First-principles data

* In2SeS (space group Imm2), neutral In vacancy (site 1 of 4), 32-atom cell: HSE06+D3(BJ) theoretical widest gap near the Fermi level 1.481 eV, theoretical gap between filled and empty levels 0.000 eV
* ordered Sc0.875Ga0.125N (space group C2/m), C-for-N substitution (site 2 of 4), 1 in every 24 substituted: r2SCAN meta-GGA theoretical widest gap near the Fermi level 0.470 eV, theoretical gap between filled and empty levels 0.000 eV
* Cs2AgInCl6 (space group I4/mmm), Te substituting for Cl, 1 in 18: CAM-B3LYP theoretical widest gap near the Fermi level 0.762 eV, theoretical gap between filled and empty levels 0.000 eV, net spin moment of the cell 1 μB, largest spin moment on one atom 0.675 μB
* Mg1 O8 Sn7 (space group I4mm): rVV10 theoretical widest gap near the Fermi level 0.396 eV, theoretical gap between filled and empty levels 0.396 eV
* Cl3 I1 Pd1 Rb2 (space group Amm2), neutral interstitial Rb, 28-atom simulation cell: r2SCAN meta-GGA theoretical widest gap near the Fermi level 2.027 eV, theoretical gap between filled and empty levels 0.000 eV
* Cl8 N1 Sc5 (space group C2/m), neutral missing Sc atom (12-fold site), 28-atom simulation cell: HSE06 hybrid DFT (remark: doubtful: a hybrid seldom loses a moment, so this one has probably kept a false state from its start) theoretical widest gap near the Fermi level 3.354 eV, theoretical gap between filled and empty levels 0.000 eV, net spin moment of the cell 0.000 μB, largest spin moment on one atom 0.000 μB
* Al6 As5 Sb1 (space group P3m1), Hg-for-Al substitution (site 6 of 6), 1 in every 24 substituted: r2SCAN meta-GGA theoretical widest gap near the Fermi level 1.107 eV, theoretical gap between filled and empty levels 0.000 eV
* Pb7 S2 Se2 Te3 (space group P-1), neutral missing Pb atom (next to 2 Se and 4 Te), 28-atom simulation cell: HSE06 hybrid DFT theoretical widest gap near the Fermi level 1.114 eV, theoretical gap between filled and empty levels 0.000 eV